Computed values

Formula, Method, Remark, Result
titanium(0001)/sinoite-type disilicon dinitride oxide (110) stack, r²SCAN+rVV10 with HSE06 band edges, -, electron barrier 3.10 eV
WIr/silicon(110) stack, r²SCAN with HSE06 band edges, this method failed its lab check, electron barrier 0.50 eV; hole barrier 0.62 eV
Pd3Sn/cadmium telluride (001) stack, r²SCAN with HSE06 band edges, this method failed its lab check, electron barrier 0.45 eV; hole barrier 0.80 eV
nickel(111)/orthorhombic perovskite-type lanthanum indate (001) stack, r²SCAN+rVV10 with HSE06 band edges, -, electron barrier 1.69 eV